Calculated properties

r²SCAN predicts that InNi2La4B6 [R-3m] has a bulk modulus of 88 GPa.